Compound; Symmetry; Case; Theory; Minimum optical phonon frequency ω_min at the Γ point (imaginary modes negative) [cm^-1]
MnPd2PtNi4; P4/mmm; -; GGA-PBEsol; 109.6
Ni12MgSi3; P4/mmm; -; SevenNet-0 (machine-learned potential); 64.21
MnFe3Se4; P-42m; -; GGA-PBEsol; 70.49
RbPrCdSe3; Cmcm; -; MACE-MPA-0 (machine-learned potential); 28.19
Sc5Co4Cu; P4/mmm; -; SevenNet-0 (machine-learned potential); 51.08
Ag8Tl; I4/mmm; -; GGA-PBEsol; 71.38
Sr2Ag4Si3; I-4m2; -; PET-OMat-S (machine-learned potential); 55.67
Pb2Cd2SeTe3; I4/mmm; -; PET-MAD-S 1.6 (machine-learned potential); -50.77
Cd2HgZnTe4; Cm; -; Stillinger-Weber (force field); 46.97
LuInSe2; R3m; -; PET-OMAD-S (machine-learned potential); 49.36
Hf5ZrO3; R3; -; GGA-PBEsol; 91.83
Ru2Co3Ag3; Pmm2; -; SevenNet-l3i5 (machine-learned potential); 52.75
V2WMn2; R-3m; -; GGA-PBEsol; 212.3
carbon dioxide; Pbcn; at 3 GPa; vdW-DF3-opt2; -37.42
B2 HfRu; -; -1.5% uniaxial strain along [111]; r²SCAN; 169.4
CdAl2O4; P21/m; -; SevenNet-l3i5+D3(BJ) (machine-learned potential); 57.39
FeCo5Al4; P4/mmm; -; PET-OMat-S (machine-learned potential); 100.5
BeCdHgSe3; Cm; -; PET-MAD-S 1.6 (machine-learned potential); 32.82
PbSn2ZnSe4; Pmm2; -; SevenNet-0 (machine-learned potential); -105.6
PdAu2Fe4; Cmmm; -; PET-OMat-S (machine-learned potential); 22.69
La4AsSe7; P-4m2; -; SevenNet-0 (machine-learned potential); -53.13
V2CrIr9; P4/mmm; -; GGA-PBEsol; 91.56
V12Cr2SiGe; Fm-3; -; PET-OMat-S (machine-learned potential); 158.9
CuIn3As2S2; P-4m2; -; BEEF-vdW; 43.77